## Li6TaBiO8 in Fmm2, -1% uniaxial strain along [010]
hybrid DFT (HSE06) results
theoretical electronic band gap: 3.91 eV

## LiNa5SbAs in R3m, No. 160
hybrid DFT (HSE06) results
theoretical electronic band gap: 0.52 eV